Within r2SCAN with semicore states, an O atom (bonded to 3 Ga at 1.88 to 1.94 Å) in amorphous InGaZnO4 (defect-free, quenched sample 7) (remark: such values missed their lab check; a learned potential made the glass) is found to have a ¹⁷O quadrupolar coupling constant C_Q of 6.18 MHz.